With PBEsol, we obtain for the (001) face of Mg2GeO4 in Fddd (13.5 Å film) a calculated E_g^dir of 2.925 eV. Experiment gives Mg2GeO4 (spinel, Fd-3m) an optical gap of 5.1 eV (film, spectroscopic ellipsometry).
Calculations on a (100)-oriented film of Sr4Sb2N (about 10 Å thick (on the ordered crystal's own axes)) with AM05 yield a calculated band-gap energy of 0.00 eV.
With WC, we obtain for neutral interstitial Ga (Ga_{i}) in LaFe2Ga9 in P6/mmm (24-atom cell, from the pure elements) (remark: doubtful: it includes the strain energy of another functional's geometry) a defect formation enthalpy ΔH_f of 1.48 eV.
With r2SCAN+SOC, we obtain for In substituting for Cd in Ba2CdH6 in I4/mmm (1 in 5) a ΔE_sub of 1.09 eV.